Simulation summary

r²SCAN run on PtPd2Mg2Sc5 [P4/mbm] finished: intensity reflection coefficient at 450 nm = 52 %, intensity reflection coefficient at 550 nm = 57 %, intensity reflection coefficient at 633 nm = 58 %, intensity reflection coefficient at 650 nm = 57 %
r²SCAN run on Cu5Pt3 [C2/m] finished: intensity reflection coefficient at 450 nm = 57 %, intensity reflection coefficient at 550 nm = 61 %, intensity reflection coefficient at 633 nm = 64 %, intensity reflection coefficient at 650 nm = 64 %
r²SCAN run on Ru4Ta3Mg [I4/mmm] finished: intensity reflection coefficient at 450 nm = 56 %, intensity reflection coefficient at 550 nm = 54 %, intensity reflection coefficient at 633 nm = 53 %, intensity reflection coefficient at 650 nm = 53 %
r²SCAN run on Ti4InSn [C2/m] finished: intensity reflection coefficient at 450 nm = 50 %, intensity reflection coefficient at 550 nm = 53 %, intensity reflection coefficient at 633 nm = 53 %, intensity reflection coefficient at 650 nm = 53 %
r²SCAN run on Pd6AuBi [Fm-3m] finished: intensity reflection coefficient at 450 nm = 56 %, intensity reflection coefficient at 550 nm = 57 %, intensity reflection coefficient at 633 nm = 63 %, intensity reflection coefficient at 650 nm = 65 %
r²SCAN run on Pd7AlGe2 [I4/mmm] finished: intensity reflection coefficient at 450 nm = 54 %, intensity reflection coefficient at 550 nm = 61 %, intensity reflection coefficient at 633 nm = 63 %, intensity reflection coefficient at 650 nm = 63 %
r²SCAN run on GaIn2Ru2 [P4/mbm] finished: intensity reflection coefficient at 450 nm = 35 %, intensity reflection coefficient at 550 nm = 44 %, intensity reflection coefficient at 633 nm = 42 %, intensity reflection coefficient at 650 nm = 42 %
r²SCAN run on Al2Ca3Ge3 [Cmcm] finished: intensity reflection coefficient at 450 nm = 54 %, intensity reflection coefficient at 550 nm = 49 %, intensity reflection coefficient at 633 nm = 45 %, intensity reflection coefficient at 650 nm = 45 %
r²SCAN run on In7Mg2Ba3 [R-3m] finished: intensity reflection coefficient at 450 nm = 65 %, intensity reflection coefficient at 550 nm = 65 %, intensity reflection coefficient at 633 nm = 65 %, intensity reflection coefficient at 650 nm = 66 %
r²SCAN run on Sn2Cr [Fddd] finished: intensity reflection coefficient at 450 nm = 62 %, intensity reflection coefficient at 550 nm = 61 %, intensity reflection coefficient at 633 nm = 63 %, intensity reflection coefficient at 650 nm = 63 %
r²SCAN run on Al2ZnCu9 [P4/mmm] finished: intensity reflection coefficient at 450 nm = 48 %, intensity reflection coefficient at 550 nm = 56 %, intensity reflection coefficient at 633 nm = 89 %, intensity reflection coefficient at 650 nm = 91 %
r²SCAN run on Co2Pd [P-3m1] finished: intensity reflection coefficient at 450 nm = 67 %, intensity reflection coefficient at 550 nm = 70 %, intensity reflection coefficient at 633 nm = 74 %, intensity reflection coefficient at 650 nm = 74 %